DFT results

formula	symmetry	system	method	remark	result
actinium mononitride	P6₃mc	-	DFT (PBEsol)	-	c44 27.19 GPa; ν_H 0.405; longitudinal wave speed c_L in a polycrystal 3.555 km/s; transverse wave speed c_T in a polycrystalline solid 1.423 km/s; elastic Debye temperature θ_D 165.8 K
LuGa₂AlO₆	R3	-	WC	-	computed VBM–CBM gap 3.3 eV
SnSSe	-	2D slab	DFT (PBEsol)	-	ionisation energy 6.1 eV
Cu4SnIn	F-43m	at 8 GPa	BLYP	-	volume 15 Å³ per atom
moly disulfide	-	2D slab, cell parameters taken from MoSe₂	DFT (PBE)	without LO-TO splitting	highest phonon wavenumber at q = 0 (without LO–TO splitting) 435 1/cm
InGaSe2	-	sheet	DFT (PBEsol)	doubtful	ionisation energy 5.9 eV
BaCaMg2Zn2	Amm2	-	MACE-MPA-0 (machine-learned potential)	without LO-TO splitting	highest phonon wavenumber at q = 0 (without LO–TO splitting) 241 1/cm
Zn₇S₄Se₃	R3m	R3m-ordered, unlike-pair fraction 29%	Stillinger-Weber (force field)	-	volume 21 Å³ per atom
In3P2Sb	P3m1	-	PET-OMAD-S (machine-learned potential)	-	Voigt–Reuss–Hill shear modulus 24.25 GPa; E_Hill 63.21 GPa; c11 86.93 GPa; c12 37.50 GPa; c13 32.14 GPa; c33 106.1 GPa
Ge₄S₂SeTe	Pm	biaxially strained by -2% in the (001) plane	r2SCAN meta-GGA	-	computed VBM–CBM gap 0.2 eV
SnSiC₂	P6₃mc	strained +3% in shear between [11̄00] and [0001]	GW (G₀W₀@PBE)	-	computed VBM–CBM gap 1.7 eV
AuScPb₂	Fm3̄m	-	DFT (PBE)	-	density 11.04 g/cc; nearest-neighbor distance averaged over all atoms 3.177 Å; unit-cell parameter a 7.337 Å; mean Pb-site bond distance (CN = 8) 3.177 Å